With HSE (32% exact exchange) with Kumagai-Oba charge correction, we obtain for Sn-doped Al20Ga28N48 under −1% strain an ε(+/−) depth of 0.210 eV, a U_eff of -0.129 eV and an E_opt of 1.74 eV.
Calculations on O-doped Al12Ga36N48 under +1.5% strain with HSE (32% exact exchange) with Kumagai-Oba charge correction yield an ε(+/−) depth of -0.269 eV and a U_eff of 0.609 eV.
Calculations on Ge-doped Al15Ga33N48 under +1% strain with VASP (PBEsol, Makov-Payne) yield an ε(+/−) depth of -0.917 eV and an E_opt of 0.531 eV.
With our DFT code (r2SCAN, Freysoldt), we obtain for Se-doped Al48N48 under −1% strain an ε(+/−) depth of 0.190 eV and an E_opt of 0.717 eV.
Calculations on O-doped Al29Ga14In5N48 with VASP (PBEsol, Makov-Payne) yield an ε(+/−) depth of -0.232 eV, a U_eff of 0.541 eV and an E_opt of 0.522 eV.
With VASP (PBEsol, Makov-Payne), we obtain for Se-doped Al37Ga11N48 under −1% strain an ε(+/−) depth of -0.356 eV, a U_eff of 0.814 eV and an E_opt of 0.465 eV.
With VASP (PBEsol, Makov-Payne), we obtain for Ge-doped Al35Ga10In3N48 an ε(+/−) depth of -0.343 eV, a U_eff of 0.775 eV and an E_opt of 1.41 eV.
With VASP (PBEsol, Makov-Payne), we obtain for Ge in Al36Ga12N48 an ε(+/−) depth of -0.111 eV, a U_eff of 0.322 eV and an E_opt of 1.46 eV.
With our DFT code (r2SCAN, Freysoldt), we obtain for C-doped Al12Ga33In3N48 an ε(+/−) depth of -0.166 eV, a U_eff of 0.562 eV and an E_opt of 0.827 eV.
With VASP (PBEsol, Makov-Payne), we obtain for S-doped Al41Ga7N48 under −1% strain an ε(+/−) depth of -0.254 eV and an E_opt of 0.804 eV.
Calculations on Se-doped Al27Ga21N48 with HSE (32% exact exchange) with Kumagai-Oba charge correction yield an ε(+/−) depth of -0.0881 eV and an E_opt of 0.794 eV.
Calculations on Sn-doped Al24Ga24N48 under −1% strain with VASP (PBEsol, Makov-Payne) yield an ε(+/−) depth of -0.220 eV, a U_eff of 0.526 eV and an E_opt of 1.01 eV.
Calculations on Ge-doped Al18Ga30N48 under +1% strain with VASP (PBEsol, Makov-Payne) yield an ε(+/−) depth of -0.835 eV and an E_opt of 0.495 eV.
Calculations on O-doped Al38Ga10N48 with VASP (PBEsol, Makov-Payne) yield an ε(+/−) depth of -0.436 eV and an E_opt of 1.99 eV.
With HSE (32% exact exchange) with Kumagai-Oba charge correction, we obtain for C in Al26Ga18B4N48 an ε(+/−) depth of 1.18 eV and a U_eff of 0.977 eV.
Calculations on Ge-doped Al40Ga6In2N48 with HSE (32% exact exchange) with Kumagai-Oba charge correction yield an ε(+/−) depth of 0.507 eV, a U_eff of -0.810 eV and an E_opt of 2.28 eV.
Calculations on S-doped Al36Ga10B2N48 under +1% strain with VASP (PBEsol, Makov-Payne) yield an ε(+/−) depth of -0.124 eV and an E_opt of 0.685 eV.
Calculations on Si-doped Al43Ga5N48 with our DFT code (r2SCAN, Freysoldt) yield an ε(+/−) depth of -0.313 eV, a U_eff of 0.735 eV and an E_opt of 1.20 eV.
With VASP (PBEsol, Makov-Payne), we obtain for C-doped Al22Ga22In4N48 under −1% strain an ε(+/−) depth of -0.458 eV, a U_eff of 0.989 eV and an E_opt of 0.213 eV.
With HSE (32% exact exchange) with Kumagai-Oba charge correction, we obtain for Ge-doped Al41Ga6B1N48 under −2% strain an ε(+/−) depth of 0.672 eV, a U_eff of -0.523 eV and an E_opt of 2.29 eV.
Calculations on Ge-doped Al28Ga20N48 under +1% strain with VASP (PBEsol, Makov-Payne) yield an ε(+/−) depth of -0.465 eV, a U_eff of 1.02 eV and an E_opt of 1.13 eV.